Crystal	Space group	Method	Curie Weiss temperature [K]
Gd3NbO7	No. 63	r2SCAN	-15